1. BiVH<sub>6</sub> in R-3: r2SCAN meta-GGA (remark: doubtful) average volume per atom 11.3 Å^3/atom